First-principles data

Hf2VC3 [C2/m]; LDA (VWN); N(E) within ~0.4 eV of E_F: 0.346 states/eV per atom
orthorhombic Nb2LiO5 [Pnma]; optB88-vdW (remark: doubtful: a missing or small moment may come from starting with too little spin, or none); N(E) within ~0.4 eV of E_F: 0.434 states/eV per atom
monoclinic ordered IrNi3Ge0.5Si1.5 [Pm]; r²SCAN; N(E) within ~0.4 eV of E_F: 0.390 states/eV per atom
monoclinic Nb2HfN3 [P2/m]; WC; N(E) within ~0.4 eV of E_F: 0.404 states/eV per atom
orthorhombic ordered Hf0.5Zr0.5GeSe4 [C222], on the lattice of HfZrTi2Se8; PBEsol; N(E) within ~0.4 eV of E_F: 0.585 states/eV per atom
orthorhombic ordered NbW0.5Mo0.5Se4 [Pmm2]; r²SCAN; N(E) within ~0.4 eV of E_F: 0.476 states/eV per atom
orthorhombic ordered MoTa0.5Nb0.5O4 [Cmm2], -3% biaxial strain in the (001) plane; LDA; N(E) within ~0.4 eV of E_F: 0.380 states/eV per atom; mean in-plane stress σ_∥ (positive = tensile): -11.30 GPa
orthorhombic Ni5Co4Fe2Mn [Pmmm]; r²SCAN; N(E) within ~0.4 eV of E_F: 0.677 states/eV per atom; spin polarisation near the Fermi level: -52.63 %; largest on-site spin moment: 3.203 μB
rhombohedral GaAgNi8Zr2 [R3m]; PBE; N(E) within ~0.4 eV of E_F: 0.770 states/eV per atom
Mo6PbS8 [R-3], +2.4% biaxial strain in the (0001) plane; PBEsol (remark: doubtful); N(E) within ~0.4 eV of E_F: 0.504 states/eV per atom
trigonal InAuI4 [P-3m1]; LDA; N(E) within ~0.4 eV of E_F: 0.754 states/eV per atom
monoclinic NbTiN2 [P2/m], +1.6% biaxial strain in the (001) plane; LDA; N(E) within ~0.4 eV of E_F: 0.430 states/eV per atom; E_strain: 7.906 meV per atom; mean in-plane stress σ_∥ (positive = tensile): 8.194 GPa
tetragonal Cu3Sr2O4Br2 [I4/mmm], +0.5% uniaxial strain along [001]; PBEsol; N(E) within ~0.4 eV of E_F: 0.250 states/eV per atom; spin polarisation near the Fermi level: 10.06 %; largest on-site spin moment: 0.455 μB; E_strain: 0.006 meV per atom; applied uniaxial stress (σ > 0 for tension): 0.188 GPa
trigonal Al2Nb8C3N3 [P-3m1], +2.25% uniaxial strain along [0001]; SCAN; N(E) within ~0.4 eV of E_F: 0.392 states/eV per atom
Zr5CuPb3 [P63/mcm], +0.5% biaxial strain in the (0001) plane; PBE; N(E) within ~0.4 eV of E_F: 0.790 states/eV per atom; E_strain: 0.839 meV per atom; mean in-plane stress σ_∥ (positive = tensile): 1.140 GPa
orthorhombic Rh3Ir3HfAs4 [Amm2]; PBE; N(E) within ~0.4 eV of E_F: 0.510 states/eV per atom
gamma-VH2 [Fm-3m]; PBE; N(E) within ~0.4 eV of E_F: 0.514 states/eV per atom; frequency of the highest optical mode at Γ in the computed cell: 1414 cm⁻¹
HfZrN2 [P3m1]; LDA; N(E) within ~0.4 eV of E_F: 0.256 states/eV per atom
Ba2Si3Ge [P-1]; PBEsol; N(E) within ~0.4 eV of E_F: 0.340 states/eV per atom; total-energy difference E − E(ordered Imm2): -3.605 meV per atom
SnSiGe2 [P31m]; PBEsol; N(E) within ~0.4 eV of E_F: 0.098 states/eV per atom
cubic thorium dodecaboride (ThB12) [Fm-3m], +2.4% biaxial strain in the (111) plane; LDA; N(E) within ~0.4 eV of E_F: 0.135 states/eV per atom; E_strain: 17.78 meV per atom; mean in-plane stress σ_∥ (positive = tensile): 13.91 GPa
Na2SnCPO7 [P21/m], on the lattice of Na2SnCAsO7; LDA; N(E) within ~0.4 eV of E_F: 0.170 states/eV per atom
Ge2C [P3m1]; LDA; N(E) within ~0.4 eV of E_F: 0.155 states/eV per atom
hexagonal ordered Ni2Ge0.75Si0.25 [P-6m2]; LDA; N(E) within ~0.4 eV of E_F: 0.547 states/eV per atom
monoclinic NbW3S4Te4 [Pm], +2.4% biaxial strain in the (010) plane; optB86b-vdW; N(E) within ~0.4 eV of E_F: 0.352 states/eV per atom
orthorhombic CoFe5B6 [Amm2]; PBE; N(E) within ~0.4 eV of E_F: 0.744 states/eV per atom; spin polarisation near the Fermi level: -43.02 %; largest on-site spin moment: 1.460 μB
trigonal Sn6CuAu5 [P-3m1], -1.6% biaxial strain in the (0001) plane; PBEsol; N(E) within ~0.4 eV of E_F: 0.333 states/eV per atom; mean in-plane stress σ_∥ (positive = tensile): -2.716 GPa
Hf3TaTi2N6 [C2/m], -3% biaxial strain in the (001) plane; PBEsol; N(E) within ~0.4 eV of E_F: 0.377 states/eV per atom; E_strain: 39.25 meV per atom; mean in-plane stress σ_∥ (positive = tensile): -20.25 GPa
Nb5MoC3N3 [P3m1]; r²SCAN; N(E) within ~0.4 eV of E_F: 0.412 states/eV per atom
Mo3ReS8 [Imm2]; GFN1-xTB (tight binding) (remark: doubtful: it relaxed to a cell whose proportions differ from the given one's by over 8%); N(E) within ~0.4 eV of E_F: 0.228 states/eV per atom
orthorhombic ordered YNi4Ga0.5Al0.5 [Cmmm]; optB88-vdW; N(E) within ~0.4 eV of E_F: 0.640 states/eV per atom
monoclinic NiPdLa4O8 [C2/m], at 4.5 GPa; PBEsol (remark: not the ground state); N(E) within ~0.4 eV of E_F: 0.161 states/eV per atom; spin polarisation near the Fermi level: -19.88 %; largest on-site spin moment: 0.812 μB